Q: What does r2SCAN + SOC give for orthorhombic BaSi2 in Pnma (remark: The undoped crystal's own electrons and holes change the coefficient by 10 μV/K or more up to 10¹⁸ per cm³ at 900 K, and the second set's often at heavier doping and lower temperature too. Those values hang on the gap, and on giving electrons and holes the same relaxation time. r2SCAN usually makes a gap too narrow. HSE06 gives these bands a gap of 1.28 eV)?
A: The intrinsic thermopower at 600 K is -37 μV/K and the intrinsic thermopower at 900 K is -107 μV/K.